Simulation summary

rev-vdW-DF2 gives TaH3(NH3)Cp2 adsorbed on N-terminated ε-TaN(10-11) (remark: an adsorbate's ring lies on the surface, and has nearly left its metal; some starts fell apart, so it may be short-lived) a d<sub>max</sub>(Ta-H) within the adsorbate of 2.03 Å and a Ta-N bond length of the adsorbed species of 2.30 Å.